Computed values

According to r2SCAN+rVV10, an isolated Co adatom on a pseudomorphic Rh monolayer on Cu(111) (remark: not checked against measurements; the slab's magnetism may be an artefact; the added element's arrangement is assumed) has a lowest-barrier direction's hop activation energy of 0.075 eV.
According to PBEsol, a single Co adatom on Ru(0001) with Ir in a quarter of its top layer (remark: not checked against measurements; the added element's arrangement is assumed) has a lowest-barrier direction's hop activation energy of 0.309 eV.
According to r2SCAN+rVV10, a single Al adatom on Ir(111) under 1.5% of biaxial tension (remark: not checked against measurements; the program warned about an electronic state) has a lowest-barrier direction's hop activation energy of 0.313 eV.
According to PBEsol, a single Ir atom adsorbed on Au(111) at a biaxial strain of −3% (remark: not checked against measurements; functionals disagree on its spin) has a lowest-barrier direction's hop activation energy of 0.124 eV and an E_exch, barrier for swapping with a top-layer atom of 0.789 eV.
At the r2SCAN+rVV10 level, a lone Zr ad-atom on Rh(111) (remark: this method missed its lab check on barriers; the slab's magnetism may be an artefact) shows a lowest-barrier direction's hop activation energy of 0.299 eV.
According to PBEsol, a lone Na ad-atom on Mo(100) (remark: the same calculation in r2SCAN+rVV10 missed its lab check on barriers) has a lowest-barrier direction's hop activation energy of 0.119 eV.
According to PBEsol, a single W adatom on the Ta(110) surface alloy with 25 at.% Mo in the outermost layer (remark: not checked against measurements; the added element's arrangement is assumed) has a lowest-barrier direction's hop activation energy of 1.332 eV and an E_exch, barrier for swapping with a top-layer atom of 1.823 eV.
At the RPBE level, a single Sb adatom on Ni(100) (remark: the same calculation in r2SCAN+rVV10 missed its lab check on barriers) shows a lowest-barrier direction's hop activation energy of 0.729 eV and an E_exch, barrier for swapping with a top-layer atom of 1.179 eV.
At the rev-vdW-DF2 level, a single Cu adatom on monolayer WS2 under 1.5% of biaxial tension (remark: the same calculation in r2SCAN+rVV10 missed its lab check on barriers) shows a lowest-barrier direction's hop activation energy of 0.170 eV.